First-principles data

orthorhombic carbon ditelluride [Pbcn], at a pressure of 1 GPa
functional: rVV10
remark: doubtful: the gap is so narrow that the bands may be inverted
mean electron mass: 0.48 electron masses

trigonal CdMgS2 [P3m1]
functional: SCAN+rVV10
mean electron mass: 0.22 electron masses

cubic Au2Se [Pn-3m]
functional: LDA+SOC
mean electron mass: 0.36 electron masses

tetragonal C5H12Se4 [I-4]
functional: HSE06
remark: doubtful
mean electron mass: 1.04 electron masses

tetragonal GaNa2BO4 [I-4]
functional: PBEsol
mean electron mass: 0.43 electron masses

Ga3SbSe2Te4 [Pm]
functional: rev-vdW-DF2
remark: doubtful
mean electron mass: 0.31 electron masses

Pb5HgSe6 [C2/m]
functional: r2SCAN
mean electron mass: 0.18 electron masses

rhombohedral Pb3CdSe2Te2 [R3m]
functional: r2SCAN
remark: doubtful
mean electron mass: 0.21 electron masses

tetragonal Cu4La4O4SSe3 [P4mm], under uniaxial strain of +0.8% in the [110] direction
functional: HSE06
mean electron mass: 0.48 electron masses

B6NP5 [Pmm2], +3% biaxial strain in the (001) plane, other dimensions held
functional: PBEsol
mean electron mass: 0.43 electron masses

monoclinic InBi2SbTe6 [Pm]
functional: TASK
mean electron mass: 0.24 electron masses

BaAlCuS3 [Cmcm]
functional: PBEsol
mean electron mass: 0.29 electron masses

C8H12O4 [P-1], at 6 GPa
functional: r2SCAN+D3(BJ)
mean electron mass: 2.88 electron masses

orthorhombic CdZnH4F8 [F222]
functional: r2SCAN
mean electron mass: 0.50 electron masses

Pb3HgTe4 [C2/c], P1 order with 42% unlike pairs
functional: r2SCAN
mean electron mass: 0.19 electron masses

rhombohedral Bi2Sb2STe5 [R3m], uniaxial [11-20] strain of +2%, laterally clamped
functional: LDA
mean electron mass: 0.19 electron masses